Computed values

We ran r2SCAN+D3(BJ) on Al2Cu [P-3m1, no. 164] and found that its near-Fermi-level density of states (DOS, window half-width ≈ 0.2 eV) is 0.295 states/eV per atom.

When InAl2N2Sb [P3m1, no. 156] is calculated with r²SCAN, the near-Fermi-level density of states (DOS, window half-width ≈ 0.2 eV) is 0.201 states/eV per atom.

When Gd2NiZn3 [Pmm2, no. 25] is calculated with PBEsol, the near-Fermi-level density of states (DOS, window half-width ≈ 0.2 eV) is 0.823 states/eV per atom, the spin polarization near the Fermi level is 2.42 % and the maximum local spin moment is 6.858 μ_B.

When NbVBr6 [Fm-3m, no. 225] (at 3 gigapascals) is calculated with r²SCAN, the near-Fermi-level density of states (DOS, window half-width ≈ 0.2 eV) is 0.491 states/eV per atom, the spin polarization near the Fermi level is -92.63 % and the maximum local spin moment is 2.507 μ_B.